DFT results

3C-silicon carbide, I_C, q = +1, defect density 1×10²⁰ cm⁻³, without phonon-carrier scattering
functional: PBEsol (partly with r2SCAN force constants) + T-matrix and Boltzmann transport
remark: the same calculation in r2SCAN missed its lab check on dopants that give free carriers; the defect's scattering is probably a little low; from a small supercell, whose images affect the defect strongly
defect contribution to the mean phonon scattering rate at 2 THz: 3.5 ns⁻¹
defect contribution to the mean phonon scattering rate at 3 THz: 390 ns⁻¹
defect contribution to the mean phonon scattering rate at 4 THz: 130 ns⁻¹
defect contribution to the mean phonon scattering rate at 6 THz: 61 ns⁻¹
defect contribution to the mean phonon scattering rate at 8 THz: 110 ns⁻¹
defect contribution to the mean phonon scattering rate at 12 THz: 110 ns⁻¹

rhombohedral indium gallium zinc oxide (space group R3m), Al_i, ordered approximant, net defect charge +3 e, 1×10²⁶ defects/m³, e-ph scattering omitted
functional: HSE06 (partly with r2SCAN force constants) + T-matrix and Boltzmann transport
remark: the same calculation in r2SCAN missed its lab check on dopants that give free carriers; the defect's scattering is probably a little low; the real, disordered material conducts heat much less well
defect contribution to the mean phonon scattering rate at 0.5 THz: 0.13 ns⁻¹
defect contribution to the mean phonon scattering rate at 1 THz: 2.6 ns⁻¹
defect contribution to the mean phonon scattering rate at 1.5 THz: 73 ns⁻¹
defect contribution to the mean phonon scattering rate at 2 THz: 96 ns⁻¹
defect contribution to the mean phonon scattering rate at 3 THz: 110 ns⁻¹
defect contribution to the mean phonon scattering rate at 4 THz: 150 ns⁻¹

wurtzite ZnO (space group P63mc), Rh on Zn's site, neutral, 3 unpaired electrons, 1e20 defects/cm³
functional: PBEsol (partly with r2SCAN force constants) + T-matrix and Boltzmann transport
remark: the same calculation in r2SCAN missed its lab check; leaves out scattering by the defect's spin or reorientation; the longest shear waves are probably too slow
defect contribution to the mean phonon scattering rate at 0.5 THz: 0.16 ns⁻¹
defect contribution to the mean phonon scattering rate at 1 THz: 9.4 ns⁻¹